Computed values

A Si dangling bond (backed by three Si, a centre of the Pb family) with N in place of the Si near the interface of SiO₂/Si(110) (in the silicon, 0.8 Å away from interface 2) was studied in DFT (r2SCAN) (remark: one site in one model; not checked against measurements), where its passivation reaction energy (negative if exothermic) exchanging atoms with N2 molecules and Si (Fermi level at mid-gap of Si) equals -1.49 eV.